First-principles data

CoPdZn2N (P4/mmm) was studied in LDA, where its D(E) averaged from about 0.2 eV below to about 0.2 eV above EF equals 0.537 states/eV per atom.

Si2CGe (Pmm2) (uniaxially strained by -2.25% along [010]) was studied in LDA, where its D(E) averaged from about 0.2 eV below to about 0.2 eV above EF equals 0.119 states/eV per atom.

Within r²SCAN+SOC, V3Cu2 (I4/mmm) is found to have a D(E) averaged from about 0.2 eV below to about 0.2 eV above EF of 0.701 states/eV per atom.

Ti2Nb2N3 (C2/m) was studied in r2SCAN, where its D(E) averaged from about 0.2 eV below to about 0.2 eV above EF equals 0.463 states/eV per atom.

Within LDA, RuIr2 (P-3m1) is found to have a D(E) averaged from about 0.2 eV below to about 0.2 eV above EF of 0.873 states/eV per atom and an avg. Fermi velocity vF of 6.688 10⁵ m/s.

Within PBEsol, KBaSc2O6 (P4/mmm) is found to have a D(E) averaged from about 0.2 eV below to about 0.2 eV above EF of 1.322 states/eV per atom, a Hill-averaged shear modulus GH of 41.59 GPa, a polycrystalline Young's modulus (Hill) of 111.1 GPa, a Poisson's ratio (Hill) of 0.336, a longitudinal sound velocity vl (polycrystalline) of 6.303 km s⁻¹ and a polycrystalline shear wave velocity of 3.132 km s⁻¹.

Within HSE06, SrLaCuIn (F-43m) is found to have a D(E) averaged from about 0.2 eV below to about 0.2 eV above EF of 0.655 states/eV per atom and an avg. Fermi velocity vF of 4.371 10⁵ m/s.

Au3AgZn4 (R-3m) (under an applied pressure of 5 GPa) was studied in LDA, where its D(E) averaged from about 0.2 eV below to about 0.2 eV above EF equals 0.236 states/eV per atom.

MnCo4Pd (P2/m) was studied in optB88-vdW, where its D(E) averaged from about 0.2 eV below to about 0.2 eV above EF equals 0.912 states/eV per atom, its DOS spin polarization near EF equals -56.21 % and its highest spin magnetic moment among all atomic sites equals 3.340 μB.

Within LDA, HgGeS (P3m1) (+1.2% biaxial strain in the (0001) plane) (remark: doubtful: it relaxed to a cell whose proportions differ from the given one's by over 8%) is found to have a D(E) averaged from about 0.2 eV below to about 0.2 eV above EF of 0.162 states/eV per atom, an avg. Fermi velocity vF of 6.816 10⁵ m/s, a ΔE vs. the undeformed cell of 0.683 meV/atom and an average in-plane stress (tensile positive) of 0.374 GPa.

CrFePt2 (I-4m2) was studied in PBEsol+SOC, where its D(E) averaged from about 0.2 eV below to about 0.2 eV above EF equals 0.929 states/eV per atom, its highest spin magnetic moment among all atomic sites equals 2.833 μB and its max. abs. orbital moment on a single atom equals 0.092 μB.

Within HISS, TaTiW (Imma) (using the ZrTiW cell parameters) is found to have a D(E) averaged from about 0.2 eV below to about 0.2 eV above EF of 0.718 states/eV per atom.

Within BEEF-vdW, Y3CoNi2 (P4/mmm) is found to have a D(E) averaged from about 0.2 eV below to about 0.2 eV above EF of 0.619 states/eV per atom, a DOS spin polarization near EF of 3.30 % and a highest spin magnetic moment among all atomic sites of 0.871 μB.

Within MS2, Zr3AlC (Pm-3m) is found to have a D(E) averaged from about 0.2 eV below to about 0.2 eV above EF of 0.439 states/eV per atom.

InGa2N2As (P3m1) was studied in r2SCAN, where its D(E) averaged from about 0.2 eV below to about 0.2 eV above EF equals 0.080 states/eV per atom.

Within LDA, Ir4Ni (R-3m) is found to have a D(E) averaged from about 0.2 eV below to about 0.2 eV above EF of 1.190 states/eV per atom.